lead magnesium oxide (PbMg$_2$O$_4$) [P4$_1$22], compare: structure by LDA against the same structure relaxed again -> LDA energy relative to the lower-energy structure reported for its trial 20 meV per atom
TiRhAs [Pnma], compare: structure by LDA against the same structure relaxed again -> LDA energy relative to the lower-energy structure reported for its trial -28 meV per atom